rev-vdW-DF2//r²SCAN+rVV10 run on Ge(111):H (1 H per top Ge), etch step (*Ge)SiHF2 + H2O(g) → *GeH + SiHF2(OH)(g) (H2O breaking the last Si-Ge back bond), 1.25 nm² cell (remark: not checked against measurements) finished: E_ads = E(surface + reactant) − E(surface) − E(reactant) = -0.23 eV, E_rxn (non-interacting products minus non-interacting reactants) = -0.76 eV, reaction energy from separated reactants to adsorbed products = -0.93 eV, desorption energy E_des of the volatile product = 0.17 eV
harmonic transition-state theory on rev-vdW-DF2 run on RuO4* → RuO3* + O* on Ru/Si-terminated RuSi(110) with the CsCl structure (remark: this method missed its lab check on barriers; the surface itself rearranges; a reactant or product has no intact minimum) finished: log10 of the rate constant of the forward reaction in s⁻¹ at 200 °C = 4.2, log10 of the rate constant of the forward reaction in s⁻¹ at 300 °C = 5.8, log10 of the rate constant of the forward reaction in s⁻¹ at 400 °C = 7.0, reactive sticking coefficient at 300 °C (log10) = 0.0
r²SCAN+rVV10 run on a shorted capacitor of wurtzite AlN (0001) between Ru(0001) electrodes, 8 cation planes thick, hcp Ru strained to fit the film, abrupt single-domain model (remark: not checked against measurements) finished: min. principal electrode strain for lattice matching to the film (tensile > 0) = -0.5 %, maximum principal strain of the electrode matched to the film (tensile positive) = -0.5 %
DFT-r2SCAN run on rhombohedral yttrium oxyfluoride (space group R-3m, no. 166), F-site C finished: nearest-neighbour C–O distance, charge state +5 = 1.29 angstrom, off-center distance of the C dopant, charge state +5 = 1.26 angstrom, nearest-neighbour C–O distance, charge state +3 = 1.32 angstrom, off-center distance of the C dopant, charge state +3 = 0.45 angstrom, nearest-neighbour C–O distance, charge state +1 = 1.37 angstrom, off-center distance of the C dopant, charge state +1 = 0.65 angstrom
ωB97M-V//ωB97X-D3(BJ) run on gaseous MnO(OH)2, name: dihydroxooxomanganese (remark: not checked against measurements; a ground state's spin is unsure; spin-contaminated) finished: adiabatic ionisation potential (AIP) = 9.99 eV
rev-vdW-DF2 run on the reaction SiBr3Cl* → SiBr2Cl* + Br* on Si-terminated Mo3Si(110) (remark: this method missed its lab check; DFT didn't follow the whole path) finished: activation energy from the adsorbed reactant = 0.09 eV, E_TS − E(gas-phase reactant) = -0.55 eV
rev-vdW-DF2 on r²SCAN+rVV10 geometries run on one Cd atom on free-standing pristine monolayer 1H-WSe2 (remark: the same calculation in r2SCAN+rVV10 missed its lab check) finished: E_ads at the most favorable site, referenced to the isolated atom, positive for binding = 0.16 eV, saddle-point energy for permeation relative to the free atom = 6.17 eV
r²SCAN+rVV10 run on (100) 180° DW in polar Pca21-phase HfO2, with the tetragonal pattern reversed and the polar layers in register, at -1% biaxial strain across the polar axis (remark: not checked against measurements) finished: calculated VBM–CBM gap (of a single domain, on the supercell's k-mesh) = 4.99 eV, calculated VBM–CBM gap (with the walls, on the supercell's k-mesh) = 4.74 eV, VBM shift relative to a single domain = 0.19 eV, conduction band edge energy referenced to the single-domain conduction band edge = -0.06 eV
RPBE//rev-vdW-DF2 run on reaction Mo(CH2CHCH2)Cp(CO)2* + O* → Mo(CH2CHCH2)(CO)2* + cyclo[CH(O)CHCHCHCH]* on Mo(110) (remark: this method puts whole depositions too far uphill) finished: reaction energy with each species adsorbed separately = 1.23 eV
RPBE//PBE0-D3(BJ) run on the gas-phase reaction CH2C(NH2)NH2 → CH2C(NH)NH2 + H finished: heat of reaction, ΔH, at 298 K = 328.9 kJ mol⁻¹
PBEsol (partly with r²SCAN force constants) + T-matrix and Boltzmann transport run on wurtzite beryllium oxide, O-site S, neutral, 1e20 defects/cm³ (remark: the same calculation in r2SCAN missed its lab check) finished: lattice thermal conductivity perpendicular to the c axis at room temperature = 216 W/(m K), phonon thermal conductivity parallel to the c-axis at room temperature = 230 W/(m K)
r²SCAN on r²SCAN+rVV10 geometries run on freestanding (001)-oriented ZrO2 thin film 8 cation layers thick, cut from the ferroelectric orthorhombic Pca2_1 phase, polar axis c, with 1 × (OH⁻ added on the positive face and H⁺ added on the negative face) per 27 Å² cell (remark: not checked against measurements; rough, as the bare film leaves this phase) finished: E(products) − E(reactants) per pair of charges put on the faces when the bare slab takes up H2O = -0.908 eV
scalar-relativistic r²SCAN run on an isolated pair of neutral Se and Ag atoms, lowest electronic state found, spin-unrestricted finished: ⟨S²⟩ value at R = 1.3 Å = 0.75, ⟨S²⟩ value at R = 1.4 Å = 0.75, ⟨S²⟩ value at R = 1.5 Å = 0.75, ⟨S²⟩ value at R = 1.6 Å = 0.75, ⟨S²⟩ value at R = 1.8 Å = 0.75, ⟨S²⟩ value at R = 2 Å = 0.76
DFT-r2SCAN run on missing O atom near the interface of amorphous Al2O3 with amorphous InGaZnO4, 0.4 Å into the amorphous Al2O3 from interface 2, total charge 0, reaction: the O vacancy + H2 → 2 H on its cations (remark: one path at one site in one model; the H2 is bound to the site; not checked against measurements) finished: transition-state energy relative to the isolated neutral site and gas-phase H2 = 1.32 eV, energy of the final state with respect to the neutral site plus free H2 = 0.32 eV
RPBE//rev-vdW-DF2 run on CH3CHNHCH3 adsorbed on Ru(10-15) (remark: the same calculation in rev-vdW-DF2 missed its lab check) finished: formation energy E_f with respect to gaseous CH4, NH3 and H2 = 2.39 eV
PBEsol on r²SCAN geometries run on Rh (rhodium) (space group Fm-3m, no. 225), V_Rh at the (111) ISF (remark: not checked against measurements) finished: ΔE_seg (site adjacent to the fault plane, nearest position, negative = segregation favored) = -0.260 eV
DD-RSH-CAM run on rutile magnesium fluoride (space group P4_2/mnm, no. 136), Mg-site Fe (remark: this method missed its lab check on levels) finished: 0–0 transition energy for hole capture starting from charge state 0 = 7.99 eV, lattice reorganization energy λ (h⁺ capture, initial q = 0) = 2.04 eV, average phonon energy for hole capture in charge state 0 = 61 meV, lower bound on the HR factor for hole capture at charge 0 = 33.1, classical hole capture barrier (q = 0) = 4.35 eV, E_em (radiative h⁺ capture, initial charge 0) = 5.95 eV
HSE06 ΔSCF on r²SCAN+rVV10 geometries run on F/a-Al2O3 at 7.2 F atoms nm⁻², C atom (bonded to 3 H and C) of intact adsorbed EtSH, coverage 0.90 per nm² (remark: not checked against measurements; one small patch, and a learned potential made the glass; the surface is metastable, as it has a lower form; a bond of the surface opens) finished: binding-energy shift of the C 1s photoelectron peak relative to C attached to 3 H and one C in gaseous ethanethiol = 0.38 eV
DFT-PBEsol run on tetragonal (P42/nmc) Hf0.5Zr0.5O2 with Al on 3.12% of the cation sites, Ga on 3.12% of the cation sites and compensating vacancies on 1.56% of the O sites, stress-free, one quasi-random Hf15Zr15AlGaO63 cell (remark: the same calculation in r2SCAN+rVV10 missed its lab check; the tetragonal cell is distorted, and is tetragonal only on average; the cell is held, and may deform if free; linear only in small fields) finished: average low-frequency dielectric constant at constant strain = 37.7, lowest principal static dielectric constant at constant strain = 20.8, middle principal static relative permittivity at fixed strain = 44.8, largest principal static relative permittivity ε^S = 47.5
optB88-vdW//rev-vdW-DF2 run on reaction Ta(N(CH3)2)3(NH3)* → Ta(N(CH3)2)3(NH2)* + H* on N-terminated ε-TaN(10-11) (remark: the same calculation in rev-vdW-DF2 missed its lab check) finished: activation energy from the adsorbed reactant = 0.48 eV
RPBE on rescaled PBEsol geometries run on Co (cobalt) (space group P6_3/mmc, no. 194), isolated 1.78 nm thick (0001) slab, 9 atomic layers, 300 K, current along [11-20] (remark: not checked against measurements) finished: G_ball/W = 25.7 G₀/nm, conductance per unit cross-section in the ballistic limit = 1.09 ×10¹⁵ S/m², ballistic conductance per area normalized to the bulk value = 1.02, bulk-normalized conductivity (CRTA, same τ as bulk) = 1.07, ratio of majority-spin to total ballistic conductance = 46 %
PBE0-D3(BJ)//ωB97X-D3(BJ) run on gas-phase SH⁺ formation via e⁻ + TiH3(SH) → TiH3 + SH⁺ + 2e⁻ (remark: not checked against measurements) finished: thermodynamic energy threshold E_thr at 0 K = 13.56 eV
r²SCAN+rVV10 run on otherwise H-terminated Si(001)-2×1, band of the Ge-H stretch of GeH2 bonded to two Si (the higher in wavenumber of 2 such; one mode per cell) at the reacting site before the step Cl* + H* → HCl(g) (with one atom from each of two neighbouring top atoms that aren't dimerised (SiH-Cl and GeH-H); each site atom also has an outer H), 2.4 nm² cell finished: average length of the stretching bonds = 1.527 angstrom, longitudinal interatomic force constant (Cartesian IFC) of the bond = 15.9 eV/Å²
ωB97M-V//ωB97X-D3(BJ) run on gas-phase dissociation 1-C4F8⁻ → C2F5 + C2F3⁻, parent molecule: octafluoro-1-butene (remark: not checked against measurements) finished: ΔE_diss(0 K) = 2.60 eV